Task: estimate the B2GP-PLYP-D3(BJ)//ωB97X-D3(BJ) result for the reaction AlBr₃(C₂H₄)(g) + e⁻ → AlBr₂(C₂H₄)⁺(g) + Br⁻(g) + e⁻ (remark: not checked against measurements).
Answer: 0 K thermochemical threshold energy 7.46 eV

Q: What does r²SCAN-D4//ωB97X-D3(BJ) give for the gas-phase dissociative ionization e⁻ + cyclopentanone → C5H7O (SMILES O=C1[CH]CCC1) + H⁺ + 2 e⁻?
A: The 0 K thermochemical threshold energy is 17.22 eV.

Q: What does ωB97M-V//ωB97X-D3(BJ) give for the gas-phase dissociative electron attachment e⁻ + SiH3(Me-amd) → SiH3⁻ + Me-amd (Me-amd: N,N'-dimethylacetamidinato) (remark: not checked against measurements)?
A: The 0 K thermochemical threshold energy is 2.50 eV.

Q: What does ωB97M-V//ωB97X-D3(BJ) give for the gas-phase dissociative electron attachment e⁻ + In(allyl)Me2 → In(allyl)Me + CH3⁻ (remark: not checked against measurements)?
A: The 0 K thermochemical threshold energy is 2.64 eV.

Q: What does r²SCAN-D4//ωB97X-D3(BJ) give for the gas-phase dissociative electron attachment e⁻ + PH2(iPr) → PH2⁻ + iPr (remark: not checked against measurements)?
A: The 0 K thermochemical threshold energy is 1.38 eV.

Q: What does r²SCAN-D4//ωB97X-D3(BJ) give for the gas-phase dissociative ionization e⁻ + GeCl2(OEt) → GeCl2⁺ + OEt + 2 e⁻ (remark: not checked against measurements; a structure keeps a stray imaginary mode)?
A: The 0 K thermochemical threshold energy is 11.69 eV.

Task: estimate the PBE0-D3(BJ)//ωB97X-D3(BJ) result for the gas-phase ion-pair formation e⁻ + SiEtF3 → SiEtF2⁺ + F⁻ + e⁻ (remark: not checked against measurements).
Answer: 0 K thermochemical threshold energy 11.11 eV

Task: estimate the ωB97M-V//ωB97X-D3(BJ) result for the gas-phase dissociative electron attachment e⁻ + SnCpCl3 → SnCl3 + Cp⁻ (remark: not checked against measurements).
Answer: 0 K thermochemical threshold energy 0.41 eV

Task: estimate the r²SCAN-D4//ωB97X-D3(BJ) result for the gas-phase ion-pair formation e⁻ + Zr(OiPr) → Zr⁺ + OiPr⁻ + e⁻ (remark: not checked against measurements; an atom's spin-orbit lowering may be too small).
Answer: 0 K thermochemical threshold energy 9.49 eV

Task: estimate the CCSD(T)//ωB97X-D3(BJ) result for the gas-phase ion-pair formation e⁻ + Sb(vinyl) → Sb⁻ + C2H3⁺ + e⁻ (remark: not checked against measurements).
Answer: 0 K thermochemical threshold energy 10.02 eV

Task: estimate the ωB97M-V//ωB97X-D3(BJ) result for the gas-phase dissociative ionization e⁻ + GeOBr2 → GeBr2 + O⁺ + 2 e⁻ (remark: not checked against measurements).
Answer: 0 K thermochemical threshold energy 17.03 eV

Q: What does B2GP-PLYP-D3(BJ)//ωB97X-D3(BJ) give for the gas-phase ion-pair formation e⁻ + Sn(NHMe)4 → Sn(NHMe)3⁻ + NHMe⁺ (rearranged) + e⁻ (remark: not checked against measurements)?
A: The 0 K thermochemical threshold energy is 6.67 eV.

Q: What does r²SCAN-D4//ωB97X-D3(BJ) give for Cl⁺ fragment ion production via e⁻ + MoCl₂(CO) → MoCl(CO) + Cl⁺ + 2e⁻ in the gas phase (remark: not checked against measurements; a ground state's spin is unsure)?
A: The 0 K thermochemical threshold energy is 16.62 eV.

Q: What does ωB97M-V//ωB97X-D3(BJ) give for the gas-phase dissociative electron attachment e⁻ + PH(NMe2) → P(NMe2)⁻ + H (remark: not checked against measurements)?
A: The 0 K thermochemical threshold energy is 2.53 eV.

Task: estimate the r²SCAN-D4//ωB97X-D3(BJ) result for the gas-phase dissociative electron attachment e⁻ + GaH(OMe)2 → Ga(OMe)2⁻ + H (remark: not checked against measurements).
Answer: 0 K thermochemical threshold energy 1.15 eV

Task: estimate the ωB97M-V//ωB97X-D3(BJ) result for the gas-phase dissociative electron attachment e⁻ + SiH3(NiPr2) → SiH2(NiPr2) + H⁻ (remark: not checked against measurements).
Answer: 0 K thermochemical threshold energy 3.03 eV

Task: estimate the B2GP-PLYP-D3(BJ)//ωB97X-D3(BJ) result for Cl⁺ fragment ion production via e⁻ + IrOCl₂ → IrOCl + Cl⁺ + 2e⁻ in the gas phase (remark: not checked against measurements).
Answer: 0 K thermochemical threshold energy 15.78 eV

Q: What does PBE0-D3(BJ)//ωB97X-D3(BJ) give for the gas-phase dissociative ionization e⁻ + Si(NHMe) → Si + NHMe⁺ (rearranged) + 2 e⁻ (remark: not checked against measurements)?
A: The 0 K thermochemical threshold energy is 10.20 eV.

Task: estimate the ωB97M-V//ωB97X-D3(BJ) result for the gas-phase dissociative electron attachment e⁻ + Si(tBu)Cl2 → SiCl2 + tBu⁻ (remark: not checked against measurements).
Answer: 0 K thermochemical threshold energy 1.69 eV

Task: estimate the ωB97M-V//ωB97X-D3(BJ) result for the reaction AlH₂(AsH₃)(g) + e⁻ → AlH(AsH₃)⁺(g) + H⁻(g) + e⁻ (remark: not checked against measurements).
Answer: 0 K thermochemical threshold energy 8.51 eV

Task: estimate the B2GP-PLYP-D3(BJ)//ωB97X-D3(BJ) result for dissociative electron attachment to gas-phase RuOCl₃ yielding RuOCl₂⁻ + Cl (remark: not checked against measurements).
Answer: 0 K thermochemical threshold energy -0.47 eV

Task: estimate the B2GP-PLYP-D3(BJ)//ωB97X-D3(BJ) result for the gas-phase dissociative electron attachment e⁻ + GeEtCl2 → GeCl2⁻ + C2H5 (remark: not checked against measurements).
Answer: 0 K thermochemical threshold energy -0.25 eV

Task: estimate the B2GP-PLYP-D3(BJ)//ωB97X-D3(BJ) result for the fragmentation of an isolated CF₃OCHF₂ molecule into CHF₂O⁻ and CF₃ upon electron attachment (parent molecule: difluoromethyl trifluoromethyl ether) (remark: not checked against measurements).
Answer: 0 K thermochemical threshold energy 0.61 eV

Task: estimate the B2GP-PLYP-D3(BJ)//ωB97X-D3(BJ) result for the gas-phase dissociative ionization e⁻ + tBuCl → CH3CClCH3⁺ + CH3 + 2 e⁻ (parent molecule: tert-butyl chloride) (remark: this method's mean absolute error is over its lab check's limit).
Answer: 0 K thermochemical threshold energy 10.77 eV